Computed values

[rev-vdW-DF2//r2SCAN+rVV10] restructured amorphous Si3N4 surface bearing NH2 and NH following uptake of 1.7 HCl per nm², reaction HCl(g) → HCl(surface, split or whole), 1.16 nm² cell (remark: not checked against measurements; a rebuilt layer, which a real surface needn't reach; its edge-sharing tetrahedra may be unusually reactive; one patch of a glass that a learned potential made): mean differential reaction energy over the range from zero to this coverage = -1.74 eV, ΔE_r averaged over the coverage interval starting at 0.9 nm⁻² and ending at this coverage = -1.37 eV
[r2SCAN+rVV10] glassy ZrO2, reaction Zr-O + NH3 → Zr-NH2 + H-O of one molecule with one Zr-O bond, at one 2.02 Å bond picked for a low transition state, with the attacked Zr bonded to 6 O, and the leaving O to 3 Zr at angles of 130° and 132° to the bond (remark: barely checked against measurements; a learned potential made the glass; other bonds change too; probably about 0.2 eV too low, to judge by coupled cluster on molecules; the search is unsure in glasses with a metal; the attacked bond doesn't fully break): transition-state energy relative to the gas-phase molecule and pristine glass = 0.53 eV
[PBEsol] otherwise H-covered Ge(001)-2×1, with its top layer of Si, band of the Si-H stretch of SiH2 bonded to two Ge (the lower in wavenumber of 2 such; one mode per cell) at the reacting site before the step Cl* + H* → HCl(g) (with both atoms from the first of two neighbouring top atoms that aren't dimerised (SiH-Cl and SiH-H); each site atom also has an outer H), 2.6 nm² cell: average length of the bonds undergoing the stretching vibration = 1.509 angstrom
[r2SCAN] HfO2 in Pca21, Fe migration by the interstitial mechanism, path: the lowest for long-range travel along one line, charge +3 (remark: a change of spin could lower the barrier; a rival form or path lies close; the supercell may bias an open shell's anisotropy; not checked against measurements): energy barrier to migration with the cell volume changed hydrostatically by -1.5% = 3.059 eV, energy barrier to migration with the cell volume changed hydrostatically by +1.5% = 3.173 eV, diffusion barrier at -2% equibiaxial strain in the (001) plane = 2.948 eV, diffusion barrier at +2% equibiaxial strain in the (001) plane = 3.298 eV, E_m under [100] uniaxial stress at -1% strain = 3.051 eV, E_m under [100] uniaxial stress at +1% strain = 3.190 eV